First-principles data

formula  space group  case  theory  theoretical VBM–CBM gap [eV]  experiment
LiCuZr4Sb6  I-42m  -1% uniaxial strain along [110]  DFT-PBEsol  0.00  -
ordered In₁.₅Ga₀.₅O₃  R3, no. 146  biaxial ε∥ = +2%, (0001) plane  PBE0@PBE  3.06  -
InAlNSb  Pmm2  on the lattice of GaAlNSb  revPBE  0.00  -
alpha-molybdenum diboride  -  biaxial ε∥ = -3%, (0001) plane  DFT-PBE  0.00  unstrained MoB2 (hexagonal, P6/mmm): band gap = 0 eV (metallic, no gap)
WMoN2  Pmm2  +1.5% uniaxial strain along [010], other dimensions held  DFT-PBEsol  0.00  -
ordered In₀.₅Ga₀.₂₅Al₀.₂₅P  P4̄m2, no. 115  -  GW (G₀W₀@PBE)  1.78  In0.5Ga0.25Al0.25P (alloy, F-43m): band gap = 2.25 eV (disordered alloy, at direct-indirect crossover composition)
ordered Ge₀.₂Si₀.₈C  I4̄, no. 82  same cell size and shape as SnSi₄C₅  DFT-PBE  1.52  -
B1 sodium iodide  -  -  HSE06@PBE  4.69  band gap = 5.9 eV
Sn₃Ge₄SeTe₆  Cm, no. 8  biaxial ε∥ = -1%, (001) plane  DFT-HSE06  0.45  -
ordered Mg₀.₅Cd₀.₅Se  P3m1, no. 156  -  HSE06@PBE  2.34  -
cubic strontium hafnium oxide  Pm3̄m, no. 221  -  r2SCAN0  6.40  band gap = 6.1 eV (cubic perovskite)
greenockite (cadmium monosulfide)  -  -  PBEsol+D3(BJ)  1.37  band gap = 2.42 eV (wurtzite, at Γ)
titanium(III) oxide chloride  -  freestanding sheet  DFT-PBE  0.00  -
ordered Sn₀.₃Si₀.₂Ge₀.₅  R3m, no. 160  +1.6% axial strain in the [0001] direction  revPBE+D3(BJ)  0.00  -
intermetallic IrNi  R3̄m, no. 166  -  DFT (LDA)  0.00  -
ordered GeS₀.₅Se₀.₂₅Te₀.₂₅  Pm, no. 6  -2% axial strain in the [100] direction  DFT-r2SCAN  0.65  -
lanthanum lutetium aluminum oxide LaLuAl₂O₆  R32, no. 155  same cell size and shape as LaScAl₂O₆  r2SCAN+D3(BJ)-ATM  5.47  -
ZnTe  F-43m  -  PBE0@PBE  2.97  band gap = 2.2 eV (approximate)
Lu2InGaSe6  P-6m2  on the lattice of Sc2InGaSe6  DFT-HSE06  0.30  -
ordered NiGe₀.₃₇₅Si₀.₆₂₅  Pm, no. 6  biaxial ε∥ = -2.25%, (001) plane  DFT-PBEsol  0.00  -
CsBrF  I4/mmm, no. 139  biaxial ε∥ = -1.5%, (001) plane  HSE06@PBE  3.77  -
In₄SbBi₃  Pmma, no. 51  50% unlike-species pairs, Pmma ordering  DFT-HSE06  0.00  -
scandium orthoaluminate  R32, no. 155  -  DFT-HSE06  6.32  -
In₅AlPAs₅  Pm, no. 6  -  PBE0  1.43  -